Calculated properties

* SrAg2GaSi (I4mm): SevenNet-0 (machine-learned potential) bulk modulus 57 GPa
* TiHfPtSe6 (P312): HSE calculated band gap 0.92 eV
* MgPdZn (Amm2): HSE density of states within about 0.2 eV of the Fermi level 0.212 states/eV per atom
* ZrIrCoAl (F-43m), +2.4% biaxial strain parallel to (001): BEEF-vdW net moment 0.25 μB per atom